{"formula": "Rb₃KZn₂Ge₂", "sg": "Pm, no. 6", "case": "point defect Sr_Rb (site 3 of 3), 1 in 12", "xc": "DFT-r2SCAN", "energy of substitution [eV]": 0.02}
{"formula": "β′-Mg₉Si₅", "case": "point defect Zn_Mg (4-fold site), 1 in 18", "xc": "DFT (LDA)", "DOS near EF (about ±0.4 eV) [states/eV per atom]": 0.131}
{"formula": "Tl2CdGeS4", "sg": "I-42m", "case": "(100) surface, 11.5 Å film", "xc": "DFT-HSE06", "average nearest-neighbor distance [angstrom]": 2.509, "distance between the top and bottom atomic planes of the slab [angstrom]": 10.20, "separation of the closest pair of atoms [angstrom]": 2.211}
{"formula": "Sc4AuGa3", "sg": "P4/mmm", "case": "Li substituting for Au, 1 in 4", "xc": "DFT-PBEsol", "DOS near EF (about ±0.4 eV) [states/eV per atom]": 0.636}
{"formula": "Cr₃Mn₄", "sg": "I4/mmm, no. 139", "xc": "DFT-r2SCAN", "average volume per atom [Å³ per atom]": 10.9}
{"formula": "Ca₃Al₂Ge₄", "sg": "C2/m, no. 12", "case": "(110) surface, 7.7 Å film", "xc": "DFT-PBEsol", "workfunction [eV]": 3.36}
{"formula": "Y8ZnAl2", "sg": "C2/m", "xc": "DFT-r2SCAN", "a-axis lattice constant [angstrom]": 18.50, "b-axis length [angstrom]": 5.091, "c lattice constant [angstrom]": 6.737, "crystal density [g/cc]": 4.493, "average nearest-neighbor distance [angstrom]": 3.046, "lattice angle β of the conventional cell [°]": 104.6}
{"formula": "MgTiAuAg", "sg": "F4̄3m, no. 216", "xc": "EAM (force field)", "shear modulus (VRH average) [GPa]": 22.46, "Hill-averaged Young's modulus [GPa]": 63.22, "elastic stiffness constant C11 [GPa]": 119.2, "elastic stiffness constant C12 [GPa]": 110.5, "elastic stiffness constant C44 [GPa]": 55.91, "Voigt-Reuss-Hill Poisson ratio ν_VRH": 0.407}